Calculated properties

Crystal, Space group, System, Method, Remark, Result
CuSnSb, P3m1, "(11-20) surface, 10.1 Å film", r²SCAN, -, specific surface energy 0.6 J m⁻²
SrCaAuSi3 (strontium calcium gold silicide), "Fmmm, #69", "neutral Sr-on-Ca antisite defect (Sr(Ca)), 24-atom cell, from the pure elements", HSE, doubtful: it includes the strain energy of another functional's geometry, defect formation energy 0.0 eV